DFT results

formula, symmetry, system, functional, result
Hg₂SnCl₆, P1, -, r2SCAN+rVV10, atomic volume 29 Å3/atom
InPb₂Sn₂, I4/mmm, -, LDA, density ρ 9.43 g cm⁻³; DOS at the Fermi level 0.50 per eV per atom
La₃URu₃, R3c, -, r2SCAN, Fermi velocity 2.07 10⁵ m/s
chalcopyrite CdSiAs₂, I-42d, "temperature: 300, grain: 50", Boltzmann equation in r2SCAN+rVV10, "r2SCAN BTE lattice thermal conductivity at 300 K, averaged over x, y and z 7.43 W/(m·K); lattice part of the thermal conductivity at 50 nm grain size and 300 K calculated with dispersion-inclusive r²SCAN 2.4 W/(m·K)"
NaBaSb, P6₃/mmc, -, HSE06, calculated Eg^dir 1.18 eV
K₃Be₂F₇, C222₁, -, HSE06, calculated Eg^dir 9.27 eV
ordered Na₀.₅Li₀.₅CoS₂, P-3m1, -, r2SCANh, atomic volume 15 Å3/atom
Ba(H₂O₂)₂(O₂), C2/c, -, "r2SCAN, of the electrons alone, at long wavelengths", refractive index 1.728; double refraction 0.102